First-principles data

RPBE//rev-vdW-DF2 predicts that the reaction Ti(N(CH3)2)4* → Ti(CH3NCH2)(N(CH3)2)3* + H* on Si-terminated C49-TiSi2(021) (axes a < c < b) (remark: the reactant is unbound in this method, so this means little) has an activation barrier from the adsorbed reactant of 1.12 eV.
r2SCAN+rVV10 gives a freestanding (011)-oriented Hf0.5Zr0.5O2 thin film 8 cation layers thick, cut from the ferroelectric orthorhombic Pca2_1 phase (polar axis c, Hf and Zr in alternate planes, with 1 × (3 O replaced by 2 N) on each face per 37 Å² cell) (remark: not checked against measurements; the k-mesh can miss a band edge) an electron affinity (from the bulk band edge, polarization's positive face) of 1.84 eV and an electron affinity (from the bulk band edge, polarization's negative face) of 2.42 eV.
r2SCAN+rVV10 with HSE06 band edges predicts that the ruthenium interstitial in hexagonal boron nitride (remark: a lower state may be missing) has a highest stable charge of 2 e and a lowest stable charge of -2 e.
optB88-vdW//rev-vdW-DF2 gives the reaction WCp2* + H* → W(Cp)* + CpH* on W(110) (remark: the same calculation in rev-vdW-DF2 missed its lab check; the saddle is only one stage's, and another may be higher; DFT didn't follow the whole path) an activation barrier from the separately adsorbed reactants of 1.76 eV.
r2SCAN+rVV10 gives HfO2 (polar orthorhombic, No. 29) doped with Gd on 3.12% of cation sites and F on 1.56% of anion sites (zero external stress, one special quasi-random Hf31GdO63F cell, domain-wall-free switching with interchange of the spacer and polar layers) (remark: not checked against measurements; another path to the same state is lower) a switching barrier of 94.9 meV per formula unit.
optB88-vdW//rev-vdW-DF2 gives C adlayer on the Si-terminated t-WSi2(112) surface (lateral cell area: 1.24 nm²) (remark: not checked against measurements) a mean formation energy per adsorbate (0.8 per nm², against CH4(g) and H2(g)) of 2.09 eV.
ωB97X-D3(BJ) predicts that the reactant complex of the gas-phase reaction Al(CH3CH(CH3)O)(CH3)2 + cyclo[OSiH2OSiH2OSiH2OSiH2] → Al(OSiH2OSiH2OSiH2OSiH2CH3)(CH3CH(CH3)O)(CH3) (singlet; second reactant: a molecular model of a siloxane ring of four Si; surface modeled: silica) has an entropy at 298 K and 1 bar relative to the separated reactants of -217.6 J/(mol K), a O-Si distance (additional bond between the two reactants) of 1.91 Å, a O-Si Mayer bond order (additional bond between the two reactants) of 0.56 and a total Hirshfeld charge on the first reactant's atoms of 0.06 e.
r2SCAN+rVV10//rev-vdW-DF2 predicts that the reaction 10 Al3Ti(s) + Ti(N(CH3)2)3Cp(g) → 3 AlN(s) + 11 TiC(s) + 27 Al(s) + 23/2 H2(g) (remark: this method missed its lab check, putting depositions too far uphill) has an electronic reaction energy of -9.84 eV, a reaction free energy with each gas at 1 bar (200 °C) of -18.44 eV, a reaction free energy with each gas at 1 bar (300 °C) of -19.67 eV and a reaction free energy with each gas at 1 bar (400 °C) of -20.91 eV.
r2SCAN with semicore states predicts that an In atom (bonded to 6 O at 2.07 to 2.42 Å) in amorphous InGaZnO4 quenched at 3 K/ps (non-defective cell, melt-quench realization 4) (remark: such values missed their lab check, which had only other elements; a learned potential made the glass) has a quadrupole coupling C_Q of ¹¹⁵In of -281 MHz.
HSE06 at r2SCAN's lattice predicts that the nitrogen-fluorine pair (N_Si–F_i) in diamond cubic elemental silicon (space group Fd-3m) (charge 0, C1 but nearly Cs symmetry, local vibrational mode: the 2nd highest of 3) has a harmonic wavenumber (64-site cell, one k-point) of 699 cm-1.
HSE06 ΔSCF predicts that the mean line of the regular Si atoms inside the amorphous SiO2 in a stack of SiO2 (nitrided) on SiC (4H polytype, (11-20) plane) (remark: one small model of the interface; the frozen core made Si's shifts 12% too large in test molecules; includes this model's interface dipole) has a core-level Si 2p binding-energy shift (relative to the mean line inside the 4H-SiC) of 2.80 eV.
scalar-relativistic CCSD(T) predicts that an isolated system of one neutral zinc atom and one neutral barium atom (spin-polarized (unrestricted), lowest state found) (remark: unlike r2SCAN's) has a net number of unpaired spins (2.8 Å apart) of 0.00, a net number of unpaired spins (3 Å apart) of 0.00 and a net number of unpaired spins (3.25 Å apart) of 0.00.
r2SCAN molecular dynamics predicts that the recoil ejection of SiF2 from the surface of α-quartz SiO2(0001) with 9.7 geminal silanols per nm², then modified (OH replaced by F: 6.3 per nm²) (1.44 nm² cell, 0 K, one simulation of a 17.77 eV kick along the outward normal to the whole SiF2 unit, which is anchored by 2 Si-O bonds and whose Si sits 1.28 Å below the top atom) (remark: may be off, as the trajectory didn't conserve energy well) has a largest displacement in the slab (as the SiF2O comes clear) of 1.64 Å.
RPBE//rev-vdW-DF2 gives the Al(CH3)I2 adsorbate on the Al/Sc-terminated Al3Sc(111) facet (remark: the same calculation in rev-vdW-DF2 missed its lab check on binding energies) a harmonic free energy of adsorption at 10 Pa (200 °C) of 0.23 eV, a harmonic free energy of adsorption at 10 Pa (300 °C) of 0.50 eV and a harmonic free energy of adsorption at 10 Pa (400 °C) of 0.76 eV.
r2SCAN+rVV10 gives a C atom (bonded to H, O and C) of gaseous benzaldehyde (isolated molecule) a bond length C-H of 1.11 Å, a bond length C-O of 1.21 Å and a bond length C-C of 1.47 Å.
LC-ωPBE-D3(BJ)/SMD//B3LYP-D4 gives the cleavage of the Si–O bond by aqueous H2F3⁻ in the Si(OH)F2-OSiH3 cluster model of SiO2 (plus 3 explicit H2O, etchant conc. 1 M, proceeding associatively) (remark: this method missed its lab check; in ωB97M-V/SMD it lies below a neighboring minimum, so is no barrier from that side) a Gibbs energy of the fourth transition state relative to the separated reactants (H transfer, 25 °C) of -16.4 kJ/mol.
DD-RSH-CAM predicts that silicon-site rhodium in beta-trisilicon tetranitride has a highest stable charge of 1 e.
RPBE predicts that interstitial S at the basal ⟨a⟩ edge dislocation in Co (space group P63/mmc) (Burgers vector 1/3⟨11-20⟩, line along ⟨1-100⟩, glide plane (0001), one defect per 8.7 Å of line) has a distance from S to its nearest atom (in the bulk) of 2.01 Å, a Löwdin charge of S (in the bulk) of -0.10 e and a Hirshfeld moment of S (in the bulk) of 0.04 μB.
r2SCAN predicts that a Hf atom (bonded to 6 O at 2.07 to 2.25 Å; 2.6 Å into the orthorhombic Hf0.5Zr0.5O2 from the electrode's outer plane that the polarization points towards) in a stack of orthorhombic Hf0.5Zr0.5O2 film between (001)-oriented tungsten electrodes (remark: one small model of the interface) has a Bader charge of Hf (ground state) of 2.40 e and a gain of electrons on the atom with a core hole (in the bands within about 1 eV of the Fermi level) of 0.55.
r2SCAN+rVV10//rev-vdW-DF2 gives H2O* on Ir(211) (remark: the same calculation in rev-vdW-DF2 missed its lab check) an adsorption energy (negative if bound) of -0.90 eV.
PBEsol ΔSCF on HSE06 geometries predicts that the mean line of the regular O atoms inside the amorphous SiO2 on the channel's upper face in a stack of HfO2/SiO2 on Si0.75Ge0.25(001) pseudomorphically strained to Si (remark: one small model of the interface; the alloy is an ordered stand-in) has a core-level O 1s binding energy (from the valence band maximum of Si0.75Ge0.25, calibrated to one measured line) of 532.67 eV.
RPBE on r2SCAN geometries predicts that slip along [010] on the (001) plane of cobalt monosilicide (space group P2_13) (glide plane in the 1.28 Å interlayer gap) (remark: not checked against measurements) has a unstable stacking fault energy (relaxed only along the normal) of 1565 mJ/m².
ωB97M-V/SMD//B3LYP-D4 predicts that the third transition state in the aqueous cleavage of the Si-Ge bond of SiH2(GeH3)-GeH3 (a cluster model of SiGe) by water (3 further explicit waters, in pure water, associative path; at this point: 2 H transfers) has an intrinsic atomic orbital charge on the central Si of 0.89 e and an intrinsic atomic orbital charge on the leaving Ge of -0.12 e.
r2SCAN + SOC predicts that monoclinic Bi2Rh (r2SCAN-relaxed structure, b < a < c) (remark: its Fermi surface is small, so slight doping could change this greatly) has a mean Fermi velocity of 3.26 ×10⁵ m/s.
r2SCAN gives polar orthorhombic (Pca21) ZrO2 with Y on 6.25% of the cation sites and Nb on 6.25% of the cation sites (stress-free, one quasi-random Zr28Y2Nb2O64 cell) (remark: not checked against measurements) a Hill bulk modulus of 195 GPa and a Hill shear modulus of 102 GPa.
r2SCAN gives RhYB4 (space group Pbam) (crystal structure from r2SCAN, cell edges c, a, b in order of increasing length) a ballistic conductance per area (across the (001) plane) of 0.233 ×10¹⁵ S/m², a ballistic conductance per area (across the (100) plane) of 0.304 ×10¹⁵ S/m², a ballistic conductance per area (across the (010) plane) of 0.329 ×10¹⁵ S/m², a ballistic conductance per area (across the (110) plane) of 0.317 ×10¹⁵ S/m², a ballistic conductance per area (across the (101) plane) of 0.255 ×10¹⁵ S/m² and a ballistic conductance per area (across the (011) plane) of 0.246 ×10¹⁵ S/m².
HISS gives a substitutional nitrogen impurity (N_O) in amorphous In-Ga-Zn-O of composition In:Ga:Zn = 2:1:3 (at an O site with original bond lengths of 1.85 and 2.10 Å (Zn–O) and 2.15 Å (In–O), EF at the CBM, relative to ½N2 and ½O2) (remark: a learned potential made the glass; not checked against measurements, and a related check on crystals missed; a single hole may be bound too weakly; one site in one model) a formation energy (charge 0) of 4.67 eV.
PBEsol on rescaled r2SCAN geometries (VASP) gives In on Si's site at the quadruple Shockley stacking fault (4,4) on (0001) in SiC (space group P63mc) (4H polytype, Zhdanov numbers counted towards the Si face, charge -1) (remark: not checked against measurements; uncertain by about 0.01 eV from the potential step across the fault) a segregation energy (on the site nearest the fault plane, negative if bound, from the bulk's hexagonal site, from the side of the polar fault on which the guest's energy is lower) of 0.122 eV.
LAK on r2SCAN geometries predicts that an O atom (bonded to 1 In and 2 Ga; 3.96 Å from the defect) at an O vacancy holding one H (charge -1; as H on metal; the missing O was bonded to 4 In; nearest metals In at 2.0 Å, In at 2.1 Å, In at 2.2 Å, In at 2.8 Å and Ga at 3.3 Å) in amorphous In-Ga oxide (In:Ga = 1:2) (remark: such values missed their lab check; a learned potential made the glass; metals trap two of the electrons, and in HSE06 such forms are almost never as stable as charge +1) has a quadrupole coupling C_Q of ¹⁷O of 5.42 MHz.
rev-vdW-DF2//r2SCAN+rVV10 predicts that H2 adsorbed on hydroxylated monoclinic ZrO2(-111), with 4.5 bridging OH per nm², carrying the product of O-H* + RuCp2 → O-Ru(C5H5)* + CpH (slab cell with a surface area of 1.33 nm²) (remark: not checked against measurements; the precursor's own reaction is doubtful) has a molecular adsorption energy (negative if bound) of -0.05 eV.
scalar-relativistic r2SCAN predicts that an isolated system of one neutral strontium atom and one neutral rhenium atom (spin-polarized (unrestricted), lowest state found) has a net number of unpaired spins (0.8 Å apart) of 1, a net number of unpaired spins (0.9 Å apart) of 1, a net number of unpaired spins (1 Å apart) of 1, a net number of unpaired spins (1.1 Å apart) of 1, a net number of unpaired spins (1.2 Å apart) of 1 and a net number of unpaired spins (1.3 Å apart) of 1.
r2SCAN+rVV10 gives SiH2(NEt2)2 adsorbed on bare monoclinic HfO2(-111) (molecularly adsorbed at 0.57 per nm²) a net Bader charge on the adsorbate of 0.20 e and a vacuum level shift on adsorption of -0.52 eV.